thermal ALD, Cu(hfac)2 → SiH(CH₃)₃, Cu on Cu(111), doses: 10 Pa for 2 s then 100 Pa for 10 s, with 5 s purges, hfac: hexafluoroacetylacetonate / a mean-field microkinetic model on rev-vdW-DF2 (worse than guessing on published processes) (remark: this model missed its lab check; the precursor already loosens a ligand as it lands; the model has no sink for the precursor's carbon, so any that stays limits growth; self-limited growth) / net Cu growth per cycle (100 °C): 1.9 atoms/nm²